Computed values

Crystal  Space group  Method  Formation enthalpy [eV per atom]
BaCuP  Cmcm  r2SCAN+rVV10  -0.87
Ba₃YIr₂O₉  P3̄m1, No. 164  DFT-r2SCAN  -2.35
YTi₂Al₂₀  Fd3̄m, No. 227  DFT-r2SCAN  -0.23
Y₄Ni₃Au  Pmm2, No. 25  DFT-r2SCAN  -0.50
In₄GaBi  Immm, No. 71  DFT-r2SCAN  0.07
BiGaSe₃  P2₁/m, No. 11  r2SCAN+rVV10  -0.46
1T-VSeS  -  r2SCAN+rVV10  -0.95
Na₂MgNpSe₄  P2/m, No. 10  DFT-r2SCAN  -1.55
La₂CoPt₃Si₄  P4̄m2, No. 115  DFT-r2SCAN  -1.07
WPt₆Cu  P4/mmm, No. 123  DFT-r2SCAN  -0.24
Mn₂CrGa  P4/mmm, No. 123  DFT-r2SCAN  -0.12
TiPtSi  P6̄2m, No. 189  DFT-r2SCAN  -1.02
K₈Tl₁₁  R3̄c, No. 167  DFT-r2SCAN  -0.20
YZr₂Ni₉  P4/mmm, No. 123  DFT-r2SCAN  -0.34
Sr₆PdZn  P3̄1c, No. 163  DFT-r2SCAN  -0.20
Ba₂CuAmO₆  I4/mmm, No. 139  DFT-r2SCAN  -2.36
Ti₆Ir₂In  C2/m, No. 12  DFT-r2SCAN  -0.52
Fr₃PaF₈  I4/mmm, No. 139  DFT-r2SCAN  -3.59
C₆H₁₆CoN₁₀O₈  P1̄, No. 2  r2SCAN+rVV10  -0.51
Sr₈Sb₄OF₂  I4/mmm, No. 139  r2SCAN+rVV10  -2.13
C8H8Cu2N8  P21/c  r2SCAN+rVV10  0.07
NiVSe4  P2/m  r2SCAN+rVV10  -0.53
KCo₅Se₈  C2/m, No. 12  DFT-r2SCAN  -0.44
HfTiIr  Imma, No. 74  DFT-r2SCAN  -0.84
Au₂CuAl  I4̄m2, No. 119  DFT-r2SCAN  -0.24
K₂BiPuO₆  Fm3̄m, No. 225  r2SCAN+U  -2.06
Rb₂AgCoO₄  Amm2, No. 38  r2SCAN+U  -1.11
FeOs2Be3  P63/mmc  DFT-r2SCAN  -0.15
CuPd2O4  Fd-3m  DFT-r2SCAN  -0.49
AuSb2As  R-3m  DFT-r2SCAN  0.02
MgAgAu14  P4/mmm  DFT-r2SCAN  -0.12
Sc₄Ag₃In₂  C2/m, No. 12  DFT-r2SCAN  -0.33